formula & symmetry & functional & ΔHf [eV/atom] \\
\hline
monoclinic Cd2Se3Sn2Te & C2/m & PET-MAD-S 1.6+D3(BJ) (machine-learned potential) & -0.49 \\
rhombohedral Ge3Pb & R3m & PET-OMAD-S (machine-learned potential) & 0.19 \\